According to rev-vdW-DF2, SiFN(CH3)2 adsorbed on Co/Si-terminated CoSi(100) has a d_min(N–Si), adsorbate N to surface Si of 1.97 Å, a d_min(Si–Co), adsorbate Si to surface Co of 2.15 Å, a d_min(Si_ads-Si_surf) of 2.47 Å, a C–N bond distance in the adsorbate of 1.48 Å, a N–Si bond distance in the adsorbate of 1.89 Å and a Si–F bond distance in the adsorbate of 1.62 Å.
At the LAK on r2SCAN geometries level, an In atom (bonded to 5 O; 3.85 Å from the defect) at interstitial H (charge -1; as H on metal; nearest metals Ga at 1.6 Å, Zn at 2.3 Å, Zn at 2.5 Å, In at 3.1 Å and Ga at 3.1 Å) in a-InGaZnO4 cooled at a rate of 270 × 10¹² K/s (remark: such values missed their lab check, which had only other elements; a learned potential made the glass; usually not the lowest form at this charge) shows a C_Q (e²qQ/h) of ¹¹⁵In of -277 MHz.
At the r2SCAN+rVV10//rev-vdW-DF2 level, the reaction Rh(acac)(CO)2(g) → Rh(s) + 13/4 C(s) + 2 CO2(g) + 7/4 CH4(g) (acac: acetylacetonate) (remark: this method missed its lab check, putting depositions too far uphill) shows a ΔEel for the reaction of -2.56 eV, a reaction free energy ΔG(T = 200 °C, pi = 1 bar for each gas) of -4.16 eV, a reaction free energy ΔG(T = 300 °C, pi = 1 bar for each gas) of -4.46 eV and a reaction free energy ΔG(T = 400 °C, pi = 1 bar for each gas) of -4.75 eV.
According to PBEsol, a 4-atom Pt cluster on bare GaN(10-10) (unreacted with the surface) (remark: the same calculation in r2SCAN+rVV10 missed its lab check) has an energy of the heaped or upright form less the flat-lying form of 0.30 eV.
At the HSE06-D3(BJ)//r2SCAN+rVV10 with a ωB97M-V cluster correction level, the reaction N-H* + CoCp2 → N-Co(C5H5)* + CpH (first ligand exchange) on β-Si3N4(0001) with 6.0 NH2 and 6.0 NH per nm² (1.50 nm² cell) (remark: not checked against measurements) shows an adsorption energy before reaction, E(adsorbed) − E(separated) of -0.56 eV and a reaction energy from separated reactants to adsorbed products, before desorption of 1.25 eV.
At the transition-state theory on r2SCAN+rVV10 level, Mo(CO)6 adsorbed on fully H-covered 4H-SiC(0001) with one adatom on each top Si site (at a gas pressure of 10 Pa, in a 0.98 nm² simulation cell) (remark: not checked against measurements; on the hexagonally stacked one of this polytype's two terraces) shows a log10 of the equilibrium fractional coverage by the intact molecule at 250 °C, ignoring reactions of -10.5.
At the PBE0-D3(BJ) level, the gas-phase reaction Ti(C5Me5)(OMe)3 + HF → Ti(C5Me5)F(OMe)2 + MeOH (remark: not checked against measurements) shows a ΔrH(298 K) of -46.3 kJ/mol and a reaction entropy at a temperature of 298 K and a pressure of 1 bar of 31 J/(mol K).
At the r2SCAN on r2SCAN+rVV10 geometries level, a surface Zn atom (bonded to 3 O, and to N of the adsorbate; 1.6 Å below the adsorbate-free surface's top heavy atom) beside intact adsorbed aniline on hydroxyl-terminated wurtzite ZnO(0001) with bridging OH at a surface density of 5.6 nm⁻² (coverage = 0.92/nm2) (remark: the slab has an unscreened polarization field; a bond of the surface opens) shows a Bader atomic charge q(Zn) in the electronic ground state of 1.25 e and a Bader charge on core-ionised Zn, counting the hole's positive charge of 1.84 e.
At the r2SCAN+rVV10 level, the etch step (*Si)2(*SiH)SiH + Br2(g) → (*Si)(*SiH)SiHBr + *SiBr (Br2 breaking the Si-Si back bond) on Si(100)-(2×1):H with one H on each dimer atom (lateral cell area of 1.18 nm²) (remark: not checked against measurements) shows an E_ads of the reactant prior to reaction (more negative = stronger binding) of -0.36 eV, a ΔE from the separated reactants to the product of -1.18 eV and an energy of reaction at the most stable site found, referenced to the separated reactants of -1.31 eV.
According to r2SCAN+rVV10, Cr adatom on free-standing 1L 1H-MoS2 with one top-face S atom exchanged for O (at the first-order saddle point of the penetration path) (remark: the path crosses beside the opening) has an out-of-plane position relative to the sheet center plane of -0.91 Å, a Bader effective charge of Cr, positive for electron loss of 0.97 e, a Cr magnetic moment (Hirshfeld) of 1.45 Bohr magnetons, a total magnetization of 0 Bohr magnetons, a minimum Cr–S distance of 2.15 Å and a minimum Cr–Mo distance of 2.36 Å.
According to PBE0-D3(BJ)//ωB97X-D3(BJ), e + HNiPr2 → H + (CH3)2CHNHC(CH3)2+ + 2e (dissociative ionization, gas phase) (parent molecule: diisopropylamine) has a 0 K thermochemical limit for the reaction of 8.46 eV.
According to ωB97M-V//ωB97X-D3(BJ), gaseous In(OSiH3) (name: (siloxo)indium) has an In 5s character of the vertically ionized orbital of 61 %, an O 2p character of the vertically ionized orbital of 16 %, an In 5p character of the vertically ionized orbital of 12 % and an rms radius of the orbital vacated by ionization without geometry relaxation of 1.9 Å.
According to scalar-relativistic r2SCAN, an isolated neutral Cl–La atom pair (best candidate found for the electronic ground state) has an ε_HOMO(R = 0.6 Å) of -4.17 eV, an ε_HOMO(R = 0.7 Å) of -4.22 eV, an ε_HOMO(R = 0.8 Å) of -4.36 eV, an ε_HOMO(R = 0.9 Å) of -3.27 eV, an ε_HOMO(R = 1 Å) of -2.97 eV and an ε_HOMO(R = 1.1 Å) of -2.73 eV.
At the r2SCAN+rVV10 level, bis(tert-butylimido)bis(dimethylamido)molybdenum adsorbed on amorphous TiO2 with 4.1 OH per nm² (1.46 nm² cell) (remark: one patch of a glass that a learned potential made) shows a change in surface dipole moment per simulation cell upon adsorption (positive when its positive end faces outward) of 0.97 e Å, a ΔZPE for adsorption of 0.22 eV and an adsorption entropy ΔS_ads at 250 °C and 1 bar, harmonic approximation of -318 J/(mol K).
According to HSE06 ΔSCF on r2SCAN geometries, Bi on Si's site in Si2N2O [Cmc21] (charge +1, atom: Si with 1 O at 1.62 Å and 3 N at 1.70 to 1.73 Å, 3.1 Å from the defect) (remark: such values missed their lab check; the frozen core may make Si's shifts 10 to 20% too large) has a Si 2p binding energy shift with respect to the pristine bulk of 0.74 eV.
At the dielectric-dependent range-separated hybrid r2SCAN level, Al substituting for W in free-standing monolayer 2H-WS2 (remark: such values missed their lab check) shows a transition level ε(2-/1-) measured from the VBM of 2.54 eV, a transition level ε(2-/1-) measured down from the CBM of 0.39 eV and an ε(-1/-2) − E_vac of -3.89 eV.
According to r2SCAN with half a core hole, an O atom (neighbours Zn at 1.97 Å (which has 4 O), Zn at 2.02 Å (4 O), In at 2.08 Å (5 O), Zn at 2.10 Å (5 O); 2.47 Å from the defect) at an O vacancy (charge +2; the missing O was bonded to 2 In and 2 Zn; nearest metals Zn at 2.1 Å, In at 2.4 Å, In at 2.5 Å, Zn at 2.5 Å and In at 3.2 Å) in amorphous In-Ga-Zn oxide (In:Ga:Zn = 3:1:2) (1 eV broadening, energy scale calibrated to ZnO's measured peak) (remark: such values missed their lab check; a learned potential made the glass) has a 5th peak energy in O K-XANES (of 5 peaks) of 544.4 eV.
At the rev-vdW-DF2 level, the surface reaction CH3NHCH2CH_ads → CH3NHCH2C_ads + H_ads on single-crystal Ni(111) shows a length of the breaking C-H bond in the transition state of 1.74 Å, an imaginary frequency of the transition state (magnitude, rigid slab) of 662 1/cm, a net charge on the adsorbate at the saddle point (Bader partitioning) of -0.32 e and a zero-point vibrational energy correction to the forward reaction barrier of -0.11 eV.
At the PBEsol level, a Ti substitutional in Au [Fm-3m, No. 225] (remark: this method missed its lab check) shows a change in defect formation energy at -1.5% volumetric strain under hydrostatic deformation of -23 meV, a change in defect formation energy at +1.5% volumetric strain under hydrostatic deformation of 21 meV, a strain-induced change in formation energy, (111) biaxial strain of -2% of -83 meV, a strain-induced change in formation energy, (111) biaxial strain of +2% of -33 meV, a ΔEf at -1% strain under uniaxial stress along [100] of -6 meV and a ΔEf at +1% strain under uniaxial stress along [100] of -4 meV.
According to r2SCAN+rVV10, a shorted ferroelectric capacitor whose RuO2(101) electrodes meet the P4mm PbZr0.5Ti0.5O3(001) film with their O planes (11 cation planes thick, ending in PbO, ordered alloy, rutile RuO2 strained to fit the film, single domain, planes counted from the interface that the polarization points away from) (remark: not checked against measurements; the electrode is strained by up to 5.5%; an interface reacted) has an out-of-plane polar displacement of cations relative to anions in cation layer 1 of 0.59 Å, an out-of-plane polar displacement of cations relative to anions in cation layer 2 of 0.30 Å, an out-of-plane polar displacement of cations relative to anions in cation layer 3 of 0.41 Å, an out-of-plane polar displacement of cations relative to anions in cation layer 4 of 0.31 Å, an out-of-plane polar displacement of cations relative to anions in cation layer 5 of 0.41 Å and an out-of-plane polar displacement of cations relative to anions in cation layer 6 of 0.31 Å.
At the r2SCAN-D4//ωB97X-D3(BJ) level, the gas-phase dissociative electron attachment e⁻ + TiF2(NMe2) → TiF(NMe2) + F⁻ (remark: not checked against measurements) shows a 0 K thermochemical limit for the reaction of 3.33 eV.
According to r2SCAN with semicore states, an O atom (bonded to 1 In and 2 Ga at 1.93 to 2.05 Å) in amorphous In-Ga mixed oxide with a molar In-to-Ga ratio of 2:1 (defect-free, melt-quenched sample 2) (remark: such values missed their lab check; a learned potential made the glass) has a ¹⁷O quadrupole coupling C_Q (eQV_zz/h) of 5.77 MHz.
According to optB88-vdW//r2SCAN+rVV10, the reaction [C4H6O]H* + RuO4 → [C4H6O]ORuO2(OH)* at a full inhibitor layer of butanal (bound by butanal → C4H7O* + ½ H2; 3.8 per nm²) on bare Ru(0001) surface (lateral cell area: 1.57 nm²) (remark: not checked against measurements; its electronic state is in doubt; the adsorbed precursor is ionized, so this holds only at about one per cell) has a barrier height measured from the adsorbed state of 0.55 eV.
According to transition-state theory with Eckart tunneling on ωB97M-V//ωB97X-D3(BJ), gas-phase ligand exchange between MoI4 and SiH2Cl2 to form MoClI3 and SiH2ClI (remark: not checked against measurements) has a log10 per-collision reaction probability (HPL, 100 °C) of -17.2, a log10 per-collision reaction probability (HPL, 200 °C) of -14.6, a log10 per-collision reaction probability (HPL, 300 °C) of -12.9 and a log10 per-collision reaction probability (HPL, 400 °C) of -11.8.